Calculated properties

Task: estimate the hybrid DFT (HSE06) result for Sn on Si's site next to interstitial O in alpha-quartz SiO2 (P3221) (charge +1, spin 1/2, about C1 symmetry, nucleus: O with 1 O at 1.32 Å and 1 Sn at 2.20 Å, part of the defect and with the most spin).
Answer: isotropic ¹⁷O hyperfine coupling a -47.8 MHz, axial ¹⁷O hyperfine coupling b (A∥ = a + 2b) -101 MHz, quadrupole coupling eQVzz/h of ¹⁷O 15.0 MHz, field-gradient asymmetry η 0.84, net spin on the atom (in its Voronoi cell) 0.578 electrons and net s spin on the atom (in its PAW sphere) 0.010 electrons